Simulation summary

## a-Ta2O5, reaction Ta-O + H2O → Ta-OH + H-O of one molecule with one Ta-O bond, one site picked for a low TS, d(Ta–O) = 1.85 Å, CN(attacked Ta) = 5 O, CN(leaving O) = 2 Ta, θ(Ta–O–Ta) = 134°, pre-reactive complex
r2SCAN+rVV10 results
remark: a learned potential made the glass; other bonds change too
r(Ta_attacked–O_leaving): 1.87 Å
r(Ta_attacked–O_molecule): 2.49 Å
distance between the O of the molecule and the transferred H: 0.99 Å
distance between the leaving O and the transferred H: 2.29 Å